reaction Al(N(CH3)2)* + H* → Al* + HN(CH3)2* on Al/Cu-terminated η2-CuAl(001) (axes b < c < a) by RPBE//rev-vdW-DF2 (remark: the saddle is only one stage's, and another may be higher; a lower path, on which other bonds change too, may exist; DFT didn't follow the whole path) → transition-state energy relative to the separately adsorbed reactants 1.19 eV
reaction Rh(MeCp)(chd)* + O* → Rh(cyclo[C(CH2)CHCHCHCH])(chd)* + OH* on Rh(111) precovered with 7.6 O per nm², 1.57 nm² cell, chd: 1,3-cyclohexadiene by RPBE//rev-vdW-DF2 (remark: includes a transfer of charge that depends on the cell, and is probably overstated; the layer has a lower arrangement that the search missed; the layer rearranges into a higher form than its reference, and a lower one may exist; the search may have missed a lower arrangement of the layer) → transition-state energy relative to the separately adsorbed reactants 1.60 eV
the reaction Mo(PhEt)2* + O* → Mo(cyclo[C(CHCH3)CHCHCHCHCH])(PhEt)* + OH* on Mo(111), PhEt: ethylbenzene by rev-vdW-DF2 (remark: this method missed its lab check; an adsorbate's ring lies on the surface, and has nearly left its metal) → transition-state energy relative to the separately adsorbed reactants 0.71 eV
the reaction SiH4* + Cl* → SiH3* + HCl* on Si-terminated NbSi2(10-12) precovered with 9.1 Cl per nm², 1.53 nm² cell by r2SCAN+rVV10//rev-vdW-DF2 (remark: the same calculation in rev-vdW-DF2 missed its lab check on clean surfaces' barriers; the surface itself rearranges; an adsorbed state may be short-lived; the layer rearranges into a higher form than its reference, and a lower one may exist; the layer has a lower arrangement that the search missed; the barrier may be too high, as the path starts above the reactants' lowest state; the search may have missed a lower arrangement of the layer; may include a further rebuilding of the surface) → transition-state energy relative to the separately adsorbed reactants 3.22 eV
*AlH3Cl + *NiCl → *AlH2Cl + *NiHCl on Al-terminated Ni2Al3(10-11) by RPBE//rev-vdW-DF2 → transition-state energy relative to the separately adsorbed reactants 0.55 eV
reaction TiCpCl3* + H* → TiCpCl2* + HCl* on Si-terminated TiSi(210) (axes b < c < a) by r2SCAN+rVV10//rev-vdW-DF2 (remark: the same calculation in rev-vdW-DF2 missed its lab check; only an estimate, as no saddle converged) → transition-state energy relative to the separately adsorbed reactants 1.66 eV
surface step Ru(CO)4* + O* → Ru(CO)3* + CO2* on an Ru(0001) slab carrying 5.0 preadsorbed O atoms per nm², in-plane cell area 1.59 nm² by rev-vdW-DF2 (remark: this method missed its lab check on clean surfaces' barriers; a ligand is bound by another atom than usual; the barrier may be too low, as DFT didn't follow the whole path; DFT didn't follow the whole path) → transition-state energy relative to the separately adsorbed reactants 1.71 eV
HfI4* + H* → HfI3* + HI* step on the (100) surface of HfN with mixed Hf/N termination by rev-vdW-DF2 (remark: this method missed its lab check; freeing the products takes more than this barrier; a reactant or product has no intact minimum) → transition-state energy relative to the separately adsorbed reactants 2.67 eV
the reaction Ni(Me-amd)* + H* → Ni* + HMe-amd* on Al-terminated NiAl(100), HMe-amd: N,N'-dimethylacetamidine, Me-amd: N,N'-dimethylacetamidinate by rev-vdW-DF2 (remark: this method missed its lab check) → transition-state energy relative to the separately adsorbed reactants 1.41 eV
reaction Ir(EtCp)(chd)* + O* → Ir(chd)* + cyclo[C(CH2CH3)(O)CHCHCHCH]* on Ir(211) precovered with 7.7 O per nm², 1.82 nm² cell, chd: 1,3-cyclohexadiene by RPBE//rev-vdW-DF2 (remark: an adsorbate's ring lies on the surface, and has nearly left its metal; the path may rise further; only an estimate, as no saddle converged) → transition-state energy relative to the separately adsorbed reactants 0.71 eV
surface reaction ZrCl4* + AlCl3* → AlCl4* + ZrCl3* on Al-terminated D0_23-ZrAl3(110) by optB88-vdW//rev-vdW-DF2 (remark: the same calculation in rev-vdW-DF2 missed its lab check; a much lower path may exist; further bonds break past the saddle) → transition-state energy relative to the separately adsorbed reactants 1.89 eV
reaction Si2H6* + F* → SiH3SiH2* + HF* on Si-terminated MnP-type RhSi(011) (axes b < a < c) precovered with 10.1 F per nm², in-plane cell area 1.58 nm² by r2SCAN+rVV10//rev-vdW-DF2 (remark: the same calculation in rev-vdW-DF2 missed its lab check on clean surfaces' barriers; the surface itself rearranges; an adsorbed state may be short-lived; the layer has a lower arrangement that the search missed; the barrier may be too high, as the path starts above the reactants' lowest state; the layer rearranges into a lower form than its reference; may include a further rebuilding of the surface; a lower path, on which other bonds change too, may exist) → transition-state energy relative to the separately adsorbed reactants 3.18 eV
the reaction CCHCHCHCCHCHC* + O* → CCHCHCCCHCHC* + OH* on Pt(111) by optB88-vdW//rev-vdW-DF2 (remark: the same calculation in rev-vdW-DF2 missed its lab check) → transition-state energy relative to the separately adsorbed reactants 0.97 eV
reaction Ni(dmap)2* + H* → Ni(dmap)* + Hdmap* on Ni/Si-terminated NiSi(010) (axes b < a < c), Hdmap: 1-dimethylamino-2-propanol, dmap: 1-dimethylamino-2-propoxide by rev-vdW-DF2 (remark: this method missed its lab check; the surface itself rearranges; the path's real top is probably higher; only an estimate, as no saddle converged) → transition-state energy relative to the separately adsorbed reactants 0.67 eV
step in which adsorbed CH3NC(CH3)NCH and adsorbed O react to give adsorbed CH3NC(CH3)NC and adsorbed OH on Co(0001) by r2SCAN+rVV10//rev-vdW-DF2 (remark: the same calculation in rev-vdW-DF2 missed its lab check) → transition-state energy relative to the separately adsorbed reactants 1.23 eV
reaction Zr(CH3O)(MeCp)2(CH3)* + H* → Zr(CH3O)(MeCp)2* + CH4* on Si-terminated ZrSi2(021) (axes c < a < b) by optB88-vdW//rev-vdW-DF2 (remark: the same calculation in rev-vdW-DF2 missed its lab check; the saddle is only one stage's, and another may be higher; DFT didn't follow the whole path) → transition-state energy relative to the separately adsorbed reactants 1.61 eV
the reaction ScCp2Cl* + SiCl3* → ScCp2* + SiCl4* on Sc/Si-terminated ScSi(010) (axes c < a < b) by RPBE//rev-vdW-DF2 (remark: the path's real top is probably higher; only an estimate, as no saddle converged; a reactant or product has no intact minimum) → transition-state energy relative to the separately adsorbed reactants 1.64 eV
reaction HfCp2Cl2* + Si* → HfCp2Cl* + SiCl* on Si-terminated HfSi(210) (axes b < c < a) by RPBE//rev-vdW-DF2 (remark: only an estimate, as no saddle converged; the top lies below the separated reactants or products) → transition-state energy relative to the separately adsorbed reactants 0.80 eV
the reaction NH2* + O* → NH* + OH* on Si/Ti-terminated Ti5Si3(0001) by optB88-vdW//rev-vdW-DF2 (remark: the same calculation in rev-vdW-DF2 missed its lab check; the program warned about an electronic state; an adsorbed atom has sunk below the surface; a much lower path may exist) → transition-state energy relative to the separately adsorbed reactants 2.66 eV
reaction Al(N(CH3)2)* + H* → Al* + HN(CH3)2* on Al/Cu-terminated θ-CuAl2(101) by rev-vdW-DF2 (remark: this method missed its lab check; the saddle is only one stage's, and another may be higher; DFT didn't follow the whole path) → transition-state energy relative to the separately adsorbed reactants 1.37 eV
reaction PtCl2(CO)2* + H* → PtCl(CO)2* + HCl* on Si-terminated PtSi(011) (axes b < a < c) precovered with 2.5 H per nm², in-plane cell area 1.58 nm² by rev-vdW-DF2 (remark: this method missed its lab check on clean surfaces' barriers; a pose with a barely broken bond is lower; an adsorbed state may be short-lived; it may split as it lands; the barrier may be too high, as the path starts above the reactants' lowest state) → transition-state energy relative to the separately adsorbed reactants 1.01 eV
the reaction MoF5* + H* → MoF4* + HF* on Si-terminated Mo3Si(110) precovered with 14.8 H per nm², 1.35 nm² cell by r2SCAN+rVV10//rev-vdW-DF2 (remark: the same calculation in rev-vdW-DF2 missed its lab check on clean surfaces' barriers; the layer rearranges into a higher form than its reference, and a lower one may exist; it may split as it lands; only an estimate, as no saddle converged) → transition-state energy relative to the separately adsorbed reactants 2.12 eV
elementary step TiF4(ads) + SiH3(ads) → TiF3(ads) + SiH3F(ads) on Si/Ti-terminated C54 TiSi2(131) (a < b < c axis setting) by r2SCAN+rVV10//rev-vdW-DF2 (remark: the same calculation in rev-vdW-DF2 missed its lab check) → transition-state energy relative to the separately adsorbed reactants 1.28 eV
reaction Mo(N(CH3)2)2* + H* → Mo(N(CH3)2)* + HN(CH3)2* on Mo/Si-terminated tetragonal MoSi2(110) by rev-vdW-DF2 (remark: this method missed its lab check; the saddle is only one stage's, and another may be higher; DFT didn't follow the whole path) → transition-state energy relative to the separately adsorbed reactants 1.31 eV
*MoBr4 + *SiCl3 → *MoBr3 + *SiBrCl3 on Si-terminated Mo5Si3(110) by optB88-vdW//rev-vdW-DF2 (remark: the same calculation in rev-vdW-DF2 missed its lab check; the path's real top is probably higher; only an estimate, as no saddle converged) → transition-state energy relative to the separately adsorbed reactants 0.84 eV